With HSE06 on r2SCAN+rVV10 geometries, we obtain for a freestanding HfO2 membrane with (010) faces and 2 cation layers, derived from the monoclinic P21/c polymorph (bare) (remark: not checked against measurements; it may have no barrier to the lower form; only metastable) a surface energy (mean of both faces) of 2.17 J/m², an energy relative to the bulk monoclinic (P21/c) phase of 1783.2 meV per cation and a magnitude of the difference between its faces' vacuum levels of 0.01 eV.
Calculations on a freestanding (011)-oriented Hf0.5Zr0.5O2 thin film 8 cation layers thick, cut from the ferroelectric orthorhombic Pca2_1 phase (polar axis c, Hf and Zr in alternate planes, with 1 × (NH2⁻ added on the positive face and H⁺ added on the negative face) per 37 Å² cell) with HSE06 on r2SCAN+rVV10 geometries (remark: not checked against measurements) yield a surface energy (mean of both faces, relative to the crystal and free NH3 at 0 K) of 1.21 J/m², an energy relative to the bulk monoclinic (P21/c) phase and free NH3 at 0 K of 421.2 meV per cation and an energy of the crystal that it was cut from relative to the bulk monoclinic (P21/c) phase of 66.5 meV per cation.
Calculations on a freestanding (010)-oriented ZrO2 thin film 8 cation layers thick, cut from the ferroelectric orthorhombic Pca2_1 phase (polar axis c, with 2 × (O replaced by 2 F) on each face per 27 Å² cell) with one-shot HSE06 on r2SCAN+rVV10 orbitals and geometries (remark: not checked against measurements) yield a surface energy (mean of both faces, relative to the crystal and free HF and H2O at 0 K) of -1.08 J/m², an energy relative to the bulk monoclinic (P21/c) phase and free HF and H2O at 0 K of -164.7 meV per cation, an energy of the crystal that it was cut from relative to the bulk monoclinic (P21/c) phase of 62.4 meV per cation, an energy change from the bare film (per O replaced by 2 F, taking up HF and giving off H2O, negative if favorable) of -2.372 eV and a change in ionisation energy from the bare film (from the bulk band edge, mean of both faces) of 0.28 eV.